Q: What does DFT (r2SCAN) give for HfPtZn (#63)?
A: The room-temperature resistivity is 33.8 μΩ-cm.